a Si dangling bond (backed by three C) with As in place of the Si near the interface of SiO2 on the polar faces of 4H-SiC, 0.8 Å into the 4H-SiC from interface 1, the Si face, (0001), of 4H-SiC against SiO2 by HSE06 (remark: one site in one model) -> integrated spin density in charge state +2 0.00 μB, nearest-neighbor distance of the As atom, to C, charge state +2 1.861 Å, Q(As) from IAO analysis, charge state +2 1.21 e